At the HSE06 on r2SCAN+rVV10 geometries level, polar orthorhombic (Pca21) Hf0.25Zr0.75O2 with Sc on 12.5% of the cation sites and compensating vacancies on 3.12% of the O sites (stress-free, one quasi-random Zr21Hf7Sc4O62 cell, uniform polarization reversal with the polar and spacer layers swapping roles) shows a calculated band gap (at the transition state) of 5.36 eV.
At the PBEsol on HSE06 geometries level, the Y_Al-Zr_Al associate in sapphire (Al2O3) (charge -1, spin 1, about C1 symmetry, nucleus: Zr with 6 O at 2.09 to 2.22 Å, part of the defect and with the most spin) (remark: hardly checked against measurements for such a metal; much of the isotropic part may be the PAW potential's error; the isotropic part is numerically unsure by about 3 MHz; the orbital term is left out, and may be large; the isotropic part lacks core polarization) shows a ⁹¹Zr isotropic hyperfine coupling constant of 48.3 MHz.
According to PW6B95-D3(BJ)//ωB97X-D3(BJ), the product complex of the gas-phase ligand exchange Ti(CH3)2Cp2 + Zn(C2H5)2 → Ti(C2H5)(CH3)Cp2 + Zn(C2H5)(CH3) (singlet) (remark: not checked against measurements) has a ΔH_298 with respect to the isolated reactants of -37.6 kJ mol⁻¹.
According to transition-state theory with Eckart tunneling on ωB97M-V//ωB97X-D3(BJ), the gas-phase protolysis InCp + CH3SH → In(CH3S) + CpH (remark: this method missed its lab check on rates) has a base-10 logarithm of the high-pressure-limit probability of reaction per collision at 100 °C of -13.9, a base-10 logarithm of the high-pressure-limit probability of reaction per collision at 200 °C of -12.0, a base-10 logarithm of the high-pressure-limit probability of reaction per collision at 300 °C of -10.7 and a base-10 logarithm of the high-pressure-limit probability of reaction per collision at 400 °C of -9.7.
According to DD-PBE0 on HSE06 geometries, the Fe_Ga-In_Ga associate in GaN (charge 0, spin 5/2, about Cs symmetry, nucleus: Fe with 4 N at 1.95 to 1.98 Å, part of the defect and with the most spin) has an atomic spin population (Voronoi partitioning) of 4.061 electrons.
At the harmonic transition-state theory on RPBE//rev-vdW-DF2 level, *AlH(CH3)Cl → *Al(CH3)Cl + *H on Ni2Al3(10-11) (Al-terminated) shows a log10 of the forward rate constant in s⁻¹ at 200 °C of 8.7, a log10 of the forward rate constant in s⁻¹ at 300 °C of 9.4, a log10 of the forward rate constant in s⁻¹ at 400 °C of 10.0, a base-10 logarithm of the per-site reverse rate constant in s⁻¹ at 300 °C and unit coverages of 10.7 and a log10 of the reactive uptake coefficient per gas-surface collision at T = 300 °C of 0.0.
According to PBEsol, the band of the O-H stretch of OH bonded to Si (one mode per cell) at the reacting site after the step O-MoOCl3* + H2S → O-MoOCl2(SH)* + HCl (earlier: MoOCl4 binds at O-H and loses Cl as HCl) on α-cristobalite SiO2(101) surface with 4.9 single silanol groups per nm² (1.6 nm² cell) (remark: not checked against measurements; the product may have lower forms; rough, from few k-points) has an IR intensity per cell summed over both in-plane directions of 11 km/mol.
At the B3LYP-D4/C-PCM level, aqueous SiF2-NH in the ring SiF2NH(SiH2NH)3 (before any attack on the bond shown by the dash) shows a length of the Si–N bond to the leaving group of 1.690 Å.
At the r²SCAN level, an O atom (bonded to 1 In, 1 Ga and 2 Zn; 2.98 Å from the defect) at an O vacancy with one H 2.6 Å away (charge -1; as H on metal; the missing O was bonded to 3 In and 1 Zn; the metals nearest to the vacant site are In at 1.8 Å, Zn at 2.3 Å, In at 2.3 Å, In at 2.6 Å and Zn at 2.8 Å) in amorphous In-Ga-Zn oxide (In:Ga:Zn = 2:1:3) (remark: not checked against measurements; a learned potential made the glass; it may ionize in a larger cell; metals trap two of the electrons, and in HSE06 such forms are almost never as stable as charge +1; without the cell's charged background, about 0.2 eV higher per unit of positive charge; with the core hole its sign may differ) shows an O 1s BE shift (initial state only) vs. mean O BE of the defect-free film of 0.17 eV and an initial-state ΔBE(O 1s) vs. the same atom without the defect of -0.27 eV.
At the HSE06 level, the Hf_Ge-Hf_Ge associate in α-quartz GeO2 in P3121 (charge +1, spin 1/2, about C1 symmetry, nucleus: Hf with 5 O at 1.92 to 2.28 Å, part of the defect, 2.13 Å from the atom with the most spin) (remark: a lower, rearranged state exists) shows an atomic spin population (Voronoi partitioning) of -0.022 electrons, a PAW-sphere s spin population of the atom of -0.001 electrons, a site-projected net spin of p character (PAW sphere) of -0.001 electrons and a N_d↑ − N_d↓ in the atom's PAW sphere of -0.023 electrons.
At the r2SCAN-D4/SMD//B3LYP-D4 with no outer waters level, the aqueous equilibrium [Y(SO4)(H2O)7]⁺ + SO4²⁻ ⇌ [Y(SO4)2(H2O)7]⁻ (ligand, in any protonation state: sulfate) (remark: the same calculation in ωB97M-V/SMD missed its lab check; the method's mean absolute error on like measurements is 10.1 log units) shows a log10 K_assoc at T = 25 °C of 6.9.
According to r²SCAN, the 12 O atoms (those within 4 Å of the defect) at an O vacancy holding one H (charge -1; as H on metal; the missing O was bonded to 1 In and 2 Zn; nearest metals Zn at 1.9 Å, Zn at 2.0 Å, In at 2.4 Å, In at 2.7 Å and Zn at 2.8 Å) in amorphous InGaZnO_x (In/Ga/Zn molar ratio 5/1/6) (remark: not checked against measurements; a learned potential made the glass; metals trap two of the electrons, and in HSE06 such forms are almost never as stable as charge +1; without the cell's charged background, about 0.2 eV higher per unit of positive charge) has an average initial-state O 1s core-level binding energy shift relative to the same atoms in the defect-free structure of 0.09 eV.